| Formula | Case | Theory | Remark | Core-level Hf 4f7/2 binding energy (from the vacuum level of the adsorbate-free surface, calibrated to one measured line) [eV] |
|---|---|---|---|---|
| pristine monoclinic HfO2(-111) | surface Hf atom (bonded to 6 O, and to Cl of the adsorbate; 1.2 Å below the adsorbate-free surface's top heavy atom; one of 2 alike) beside the adsorbed product of the step HfCl3* → HfCl2* + Cl* (earlier: HfCl4 dissociates at its bond to Cl), surface concentration Γ = 0.76 nm⁻² | r²SCAN ΔSCF on r²SCAN+rVV10 geometries | its lab check passed, but had no case like this; its calibration, in a metal, may not carry over; the product may have lower forms; less sure for a transition metal in a compound | 21.74 |
| α-cristobalite SiO2(101) with 4.9 Q³ silanols/nm² | Hf atom (in C2H8GaHfO3; bonded to 3 O, and to 2 O of the surface) of the adsorbed product of the step Hf-O-H* + GaMe3 → Hf-O-GaMe2* + CH4 (earlier: HfCl4 binds at O-H and loses Cl as HCl, then H2O replaces the grafted group's Cl with OH, releasing HCl (three times)), surface concentration Γ = 0.61 nm⁻² | HSE06 ΔSCF on r²SCAN+rVV10 geometries | its lab check passed, but had no case like this; its calibration, in a metal, may not carry over; the product may have lower forms; less sure for a transition metal in a compound | 22.64 |